Task: estimate the DFT-r2SCAN result for bismuth incorporated on the zirconium sublattice in SrZrGeO5 (C2/c, No. 15) (1 in 4).
Answer: lattice parameter a 7.006 angstrom, b 9.438 angstrom, lattice parameter c 7.569 angstrom, ⟨dNN⟩ (dopant site, 6-fold coordination) 2.229 angstrom and change in cell volume per atom 1.702 %

Task: estimate the DFT-r2SCAN result for the (010) surface of RuNi4 (Immm) (5.3 Å film) (remark: doubtful: it includes the strain energy of another functional's geometry).
Answer: γ_surf 2.48 J/m²

Q: What does DFT-PBEsol give for the (100) surface of Pd3Ni7 (C2/m) (19.1 Å film)?
A: The mean distance to the closest neighbouring atom is 2.493 angstrom, the z_max − z_min of the slab's atomic positions is 17.80 angstrom and the shortest interatomic contact is 2.420 angstrom.

Q: What does PBEsol+DMFT give for the (100) surface plane of Cu2InFeSe4 (I-42m, No. 121) (5.6 Å film)?
A: The maximum dynamically screened moment of a d shell in the paramagnetic state is 2.624 Bohr magnetons and the instantaneous d-shell moment (maximum over sites) is 2.888 Bohr magnetons.

Task: estimate the DFT-PBEsol result for the (100) surface plane of BiSO3F (P21/m, No. 11) (9.1 Å film).
Answer: γ_surf 0.18 J/m²

Q: What does DFT-r2SCAN give for BaLaPd2Sb2 (P-3m1, No. 164)?
A: The average volume per atom is 27.9 Å³/atom.

Task: estimate the MACE-MPA-0 (machine-learned potential) result for mercury incorporated on the aluminum sublattice (4-fold site) in Ba4CaInAl5 (P-6m2, No. 187) (1 in 20).
Answer: energy of substitution -0.04 eV

Task: estimate the DFT-r2SCAN result for GdCu4In (F-43m, No. 216).
Answer: R at 589 nm 72.68 %, n(589 nm) 3.361, optical extinction coefficient at a wavelength of 589 nm 5.495, n(193 nm) 0.905 and optical extinction coefficient at a wavelength of 193 nm 2.126

Q: What does HSE12+SOC give for the (010) surface plane of laurionite-type SrHOI (6.3 Å film)?
A: The E_vac − E_CBM is 1.63 eV.

Q: What does AM05 give for Au substituting for Mo in MoP (P3m1) (1 in 18)?
A: The density of states within about 0.4 eV of the Fermi energy is 0.389 states/eV per atom.

Q: What does DFT-PBEsol give for nickel incorporated on the aluminum sublattice in PdAl (P213, No. 198) (1 in 16)?
A: The energy of substitution is 2.11 eV.

Q: What does OFR2 give for L12 CrNi3 (Pm-3m, No. 221)?
A: The magnetic moment per atom is 0.55 μ_B/atom.

Q: What does DFT-r2SCAN give for Ba substituting for K in K2Li2ThS4 (C2/m) (1 in 8)?
A: The lattice parameter a is 14.98 angstrom, the b is 4.118 angstrom, the lattice parameter c is 7.542 angstrom, the ⟨dNN⟩ (dopant site, 10-fold coordination) is 3.407 angstrom and the change in cell volume per atom is -0.930 %.

Q: What does PBEsol+DMFT give for the (10-10) surface plane of Co2NiGa3 (P-3m1, No. 164) (7.0 Å film)?
A: The maximum dynamically screened moment of a d shell in the paramagnetic state is 0.506 Bohr magnetons, the instantaneous d-shell moment (maximum over sites) is 1.446 Bohr magnetons and the mass enhancement m*/m is 1.609.

Task: estimate the DFT-PBEsol result for the (100) surface of Ga8Al3 (C2/m) (12.8 Å film).
Answer: vacuum work function 4.34 eV

Task: estimate the DFT-PBEsol result for a film, in (001) orientation, of Ir2RhAl8 (about 11 Å thick (on the ordered crystal's own axes)).
Answer: density of states within about 0.2 eV of the Fermi energy 0.326 states/eV per atom

Q: What does PET-OMat-S (machine-learned potential) give for a neutral magnesium antisite on the calcium site in Ca4Mg (I4/m, No. 87) (25-atom cell, Ca-rich)?
A: The energy of formation is 0.08 eV.

Task: estimate the PET-OMAD-S (machine-learned potential) result for gold incorporated on the silver sublattice in CaAg2Zn2 (I4/mmm, No. 139) (1 in 10).
Answer: energy of substitution -0.59 eV

Task: estimate the HISS result for a neutral Al vacancy (next to 6 Al, 3 Cu and 3 Ni) in NiCuAl3 (R3m) (35-atom cell).
Answer: density of states within about 0.4 eV of the Fermi energy 0.265 states/eV per atom

Q: What does optB88-vdW give for the (100) surface plane of TaNb2Al9 (C2/m, No. 12) (8.5 Å film)?
A: The vacuum work function is 4.00 eV.

Q: What does PET-OMat-S (machine-learned potential) give for the (010) surface plane of ordered Hf0.5Zr0.5N (Pmmn, No. 59) (4.5 Å film)?
A: The γ_surf is 1.23 J/m².

Q: What does DFT-r2SCAN give for La2ZnCrO6 (R-3, No. 148)?
A: The maximum atom-resolved spin moment is 1.829 Bohr magnetons.

Q: What does DFT-PBEsol give for BaSe3 (Cmcm, No. 63)?
A: The formation enthalpy is -1.00 eV atom⁻¹.

Task: estimate the TM result for a neutral zirconium antisite on the palladium site (site 5 of 5) in ZrPd14Au (P4/mmm, No. 123) (32-atom cell).
Answer: density of states within about 0.4 eV of the Fermi energy 0.887 states/eV per atom

Task: estimate the PET-MAD-S 1.6 (machine-learned potential) result for fluorine incorporated on the chlorine sublattice in Cs2SnCl2At2 (I4/mmm, No. 139) (1 in 10).
Answer: energy of substitution -1.37 eV

Q: What does vdW-DF-C09 give for Zr2TiN (Immm, No. 71) (remark: doubtful: it includes the strain energy of another functional's geometry)?
A: The formation enthalpy is -1.17 eV atom⁻¹.

Task: estimate the TM result for a neutral oxygen interstitial in Ba2Au3Si (Pmm2, No. 25) (24-atom cell, from the pure elements) (remark: doubtful: it includes the strain energy of another functional's geometry).
Answer: energy of formation -4.15 eV

Q: What does DFT (LDA) give for the (10-10) surface plane of In2AlAs3 (P-3m1, No. 164) (16.9 Å film)?
A: The calculated E_gap is 0.00 eV.

Task: estimate the DFT-r2SCAN result for selenium incorporated on the antimony sublattice (site 1 of 2) in ordered InP0.75Sb0.25 (P1, No. 1) (1 in 4).
Answer: lattice parameter a 4.270 angstrom, b 7.462 angstrom, lattice parameter c 14.61 angstrom, ⟨dNN⟩ (dopant site, 4-fold coordination) 2.735 angstrom and change in cell volume per atom -0.382 %

Q: What does DFT-PBEsol give for TaMn4Cr (Amm2)?
A: The mean separation ⟨d⟩ between manganese and its 8 closest neighbors is 2.492 angstrom.

Task: estimate the r²SCAN+SOC result for a neutral indium interstitial in Mg7In (C2/m, No. 12) (32-atom cell).
Answer: density of states within about 0.4 eV of the Fermi energy 0.371 states/eV per atom

Q: What does DFT-HSE06 give for MgCd3Te4 (Cm)?
A: The calculated direct gap Eg,dir is 1.898 eV.